Computed values

amorphous Nd0.9Si0.1O1.55/gallium nitride interface
functional: dielectric-dependent PBE0
remark: a learned potential made the glass; 4f levels left out
computed insulator bandgap Eg: 5.291 eV

KLaO2 (10-14) covered by ScAlN2 (010) [wurtzite (10-10)]
functional: r2SCAN+rVV10 with HSE06 band edges
ΔEv (film relative to the substrate): 1.79 eV
ΔEc (film relative to the substrate): 0.87 eV

copper monotelluride (001) contact to germanium monosulfide (100)
functional: r2SCAN+rVV10 with HSE06 band edges
remark: this method failed a lab check: a barrier's change between two metals on one substrate
Schottky barrier Φn: 1.26 eV
Schottky barrier Φp: 0.43 eV

Cd in place of Ga or In at the interface of In0.25Ga0.75As on GaAs(001), 1.56×10¹⁴ per cm²
functional: DFT-HSE06
energy at the Ga site in bulk GaAs relative to the main interface site: 0.23 eV
ΔE (substituting for Ga in In0.25Ga0.75As atomic layer 2, relative to the main interface site): 0.00 eV
energy at the Ga site in bulk In0.25Ga0.75As relative to the main interface site: -0.06 eV

titanium hydride (101) contact to lead zirconate (100)
functional: r2SCAN+rVV10 with HSE06 band edges
remark: this method failed a lab check: a barrier's change between two metals on one substrate
Schottky barrier Φn: 1.36 eV
Schottky barrier Φp: 2.18 eV

film of largely disordered CuMg on amorphous hafnium oxide, interfacial oxygen 7 nm⁻²
functional: DFT-r2SCAN
remark: a learned potential made the glass
Φm of the separated electrode: 4.017 eV

TiAl2/Ga2AsP (001) Schottky junction
functional: DFT-r2SCAN
interfacial energy γ: 0.79 J/m2

magnesium silicon arsenide (101) with a cadmium germanium arsenide (101) overlayer, lattice match 2
functional: r2SCAN+rVV10
work of separation (WoS): 1.66 J/m2
d_min across the interface: 2.35 Å
interface dipole: 0.17 eV

RhGa/SiGe (001) Schottky junction
functional: r2SCAN with HSE06 band edges
remark: this method failed its lab check
Schottky barrier Φn: 0.75 eV
Schottky barrier Φp: 0.29 eV

tantalum carbide (100) contact to LiRhO2 (0001)
functional: r2SCAN+rVV10 with HSE06 band edges
remark: this method failed a lab check: a barrier's change between two metals on one substrate
Schottky barrier Φn: 1.75 eV
Schottky barrier Φp: 1.63 eV

ErAu/germanium (001) Schottky junction
functional: r2SCAN with HSE06 band edges
remark: this method failed its lab check; 4f levels left out
Schottky barrier Φn: 0.41 eV
Schottky barrier Φp: 0.24 eV

copper (111) contact to thallium hexachloroplatinate (111)
functional: r2SCAN+rVV10 with HSE06 band edges
remark: this method failed a lab check: a barrier's change between two metals on one substrate
Schottky barrier Φn: 0.68 eV
Schottky barrier Φp: 1.88 eV

Pm-3n Nb3Ge(111) on Pna21 ZnCl2(100)
functional: r2SCAN+rVV10
minimum atom–atom distance between film and substrate: 2.52 Å
interface dipole: -0.92 eV

Sr5Ge3/InGaP2 (110) Schottky junction
functional: r2SCAN with HSE06 band edges
remark: this method failed its lab check
Schottky barrier Φn: 0.47 eV
Schottky barrier Φp: 1.27 eV

In0.8125Ga0.1875As/In0.6875Ga0.3125As on In0.6875Ga0.3125As(001)
functional: HSE06 with spin–orbit coupling
ΔEc (second layer relative to the first layer): 0.015 eV
ΔEv (first layer relative to the second layer): 0.033 eV
computed band gap of the first layer: 0.409 eV
computed band gap of the second layer: 0.457 eV

beryllium telluride (110) covered by gallium arsenide (110)
functional: r2SCAN+rVV10 with dielectric-dependent hybrid r2SCAN band edges
remark: this method missed its lab check
ΔEc (film relative to the substrate): -0.99 eV